According to r2SCAN ΔSCF on r2SCAN+rVV10 geometries, a surface O atom (bonded to Si, and to Si of the adsorbate; 0.4 Å below the adsorbate-free surface's top heavy atom) beside the adsorbed product of the step O-H* + Si2H6 → O-SiH3* + SiH4 on SiO₂ (amorphous, 4.1 surface OH per nm²) (adsorbate coverage of 0.69 per nm²) (remark: its lab check passed, but had no case like this; one small patch, and a learned potential made the glass; the surface is metastable, as it has a lower form; the product may have lower forms) has a core-level O 1s binding energy (from the vacuum level of the adsorbate-free surface, calibrated to one measured line) of 538.08 eV, a core-level O 1s binding-energy shift (relative to the substrate's own line) of -0.13 eV, an initial-state part of the O 1s shift (relative to the substrate's own line) of -0.29 eV and a final-state (screening) part of the O 1s shift (relative to the substrate's own line) of 0.16 eV.
According to PBEsol ΔSCF on r2SCAN+rVV10 geometries, an O atom (bonded to H and C; donating an H bond to O) of intact adsorbed tBuCOOH on HfO₂ (amorphous, 6.7 surface OH per nm²) (adsorbate coverage of 0.84 per nm²) (remark: its lab check passed, but had no case like this; one small patch, and a learned potential made the glass; at best metastable, as a reacted form is lower) has a core-level O 1s binding energy (from the vacuum level of the adsorbate-free surface, calibrated to one measured line) of 538.02 eV and a core-level O 1s binding-energy shift (relative to the substrate's own line) of 3.51 eV.
At the PBEsol ΔSCF on r2SCAN+rVV10 geometries level, a surface O atom (bonded to 2 Al, and to Si of the adsorbate; accepting an H bond from O; 0.2 Å above the adsorbate-free surface's top heavy atom) beside the adsorbed product of the step O-H* + Si(nPr)Cl3 → O-Si(nPr)Cl2* + HCl on hydroxylated α-Al2O3(0001), with 15.3 bridging OH per nm² (coverage 0.73 per nm²) (remark: its lab check passed, but had no case like this; the product may have lower forms) shows a core-level O 1s binding energy (from the vacuum level of the adsorbate-free surface, calibrated to one measured line) of 535.29 eV and a core-level O 1s binding-energy shift (relative to the substrate's own line) of 0.95 eV.